First-principles data

Task: estimate the r2SCAN meta-GGA result for a CuSe2 contact to Ge (001).
Answer: energy per unit interface area 0.15 J m⁻²